Calculated properties

Task: estimate the PBEsol result for Cu5Sc (F-43m).
Answer: density of states within about 0.2 eV of the Fermi level 0.600 states/eV per atom, shear modulus (Hill average) 48.20 GPa, Young's modulus (Hill average) 129.7 GPa, elastic constant C11 197.9 GPa, elastic constant C12 110.5 GPa and elastic constant C44 51.43 GPa

Q: What does r2SCAN+SOC give for Cu2In2Pd3 (R-3m) (-0.5% biaxial strain in the (0001) plane)?
A: The density of states within about 0.2 eV of the Fermi level is 0.338 states/eV per atom.

Task: estimate the r2SCAN result for Co4P3Sr (P4/mmm) (on the lattice of SrRh4P3).
Answer: density of states within about 0.2 eV of the Fermi level 0.746 states/eV per atom

Q: What does TM give for GaZr (Cmcm) (on the lattice of ZrSi)?
A: The density of states within about 0.2 eV of the Fermi level is 0.574 states/eV per atom and the mean Fermi velocity is 4.291 10⁵ m/s.

Task: estimate the PBEsol result for LuNi5 (P6/mmm) (+3% uniaxial strain along [0001]).
Answer: density of states within about 0.2 eV of the Fermi level 1.070 states/eV per atom, spin polarisation near the Fermi level -23.85 %, largest spin moment on one atom 0.344 μB, energy relative to the unstrained cell 10.11 meV/atom and uniaxial stress, positive in tension 8.267 GPa

Task: estimate the r2SCAN result for ordered Sn0.5Ge0.5 (Amm2) (-1.5% uniaxial strain along [100], other dimensions held).
Answer: density of states within about 0.2 eV of the Fermi level 0.365 states/eV per atom and uniaxial stress, positive in tension -1.731 GPa

Q: What does PBEsol give for PdS (P63/mmc)?
A: The density of states within about 0.2 eV of the Fermi level is 0.493 states/eV per atom.

Task: estimate the r2SCAN+D3(BJ)+SOC result for A15 PdV3 (+1.5% uniaxial strain along [111]).
Answer: density of states within about 0.2 eV of the Fermi level 1.483 states/eV per atom, energy relative to the unstrained cell 1.758 meV/atom and uniaxial stress, positive in tension 2.830 GPa

Q: What does LDA give for Mo2S3Se3Ta (Cm)?
A: The density of states within about 0.2 eV of the Fermi level is 0.332 states/eV per atom.

Q: What does LDA give for KU2Te6 (Immm)?
A: The density of states within about 0.2 eV of the Fermi level is 1.998 states/eV per atom, the spin polarisation near the Fermi level is 92.77 % and the largest spin moment on one atom is 1.901 μB.

Q: What does HSE06 give for C5TiV4 (R-3m) (+2% biaxial strain in the (0001) plane, other dimensions held)?
A: The density of states within about 0.2 eV of the Fermi level is 0.234 states/eV per atom, the energy relative to the unstrained cell is 17.67 meV/atom and the mean in-plane stress, positive in tension is 15.15 GPa.

Task: estimate the r2SCAN result for RhTi2V3 (R-3m).
Answer: density of states within about 0.2 eV of the Fermi level 0.542 states/eV per atom, shear modulus (Hill average) 73.58 GPa, Young's modulus (Hill average) 194.9 GPa, elastic constant C11 262.8 GPa, elastic constant C12 125.0 GPa and elastic constant C13 149.0 GPa

Q: What does PBEsol give for LiS8 (Cm) (at 1.5 GPa)?
A: The density of states within about 0.2 eV of the Fermi level is 0.197 states/eV per atom.

Q: What does r2SCAN give for ε-Ag3Sn (Pmmn)?
A: The density of states within about 0.2 eV of the Fermi level is 0.256 states/eV per atom.

Q: What does PBEsol+SOC give for tin telluride (SnTe) (P63/mmc)?
A: The density of states within about 0.2 eV of the Fermi level is 0.168 states/eV per atom and the mean Fermi velocity is 5.972 10⁵ m/s.

Task: estimate the r2SCAN result for MnPt2Ni3 (Pmmm).
Answer: density of states within about 0.2 eV of the Fermi level 0.785 states/eV per atom, spin polarisation near the Fermi level -45.35 % and largest spin moment on one atom 3.661 μB

Task: estimate the PBEsol result for CGeSi (I-4m2).
Answer: density of states within about 0.2 eV of the Fermi level 0.218 states/eV per atom

Q: What does r2SCAN give for Ga2In4LaPt (P4/mmm) (-3% biaxial strain in the (001) plane)?
A: The density of states within about 0.2 eV of the Fermi level is 0.235 states/eV per atom, the energy relative to the unstrained cell is 15.01 meV/atom and the mean in-plane stress, positive in tension is -3.475 GPa.

Task: estimate the WC result for D022 vanadium trialuminide.
Answer: density of states within about 0.2 eV of the Fermi level 0.249 states/eV per atom and mean Fermi velocity 2.001 10⁵ m/s

Q: What does r2SCAN give for Al2BInP4 (Imm2) (remark: doubtful: the average over energy may be far from the value at the Fermi level itself, and can even change the other way)?
A: The density of states within about 0.2 eV of the Fermi level is 0.348 states/eV per atom.

Q: What does PBEsol give for Ge3Ni2PtSi3 (Amm2) (at 8 GPa) (remark: doubtful)?
A: The density of states within about 0.2 eV of the Fermi level is 0.369 states/eV per atom.

Task: estimate the TASK result for BSnZr2 (R-3m).
Answer: density of states within about 0.2 eV of the Fermi level 0.253 states/eV per atom

Task: estimate the r2SCAN+SOC result for D1a Ni4W.
Answer: density of states within about 0.2 eV of the Fermi level 0.861 states/eV per atom

Q: What does PBEsol+SOC give for Ir3Co (I4/mmm) (+2% uniaxial strain along [001])?
A: The density of states within about 0.2 eV of the Fermi level is 1.219 states/eV per atom, the largest spin moment on one atom is 0.872 μB and the largest orbital moment on one atom, in size is 0.011 μB.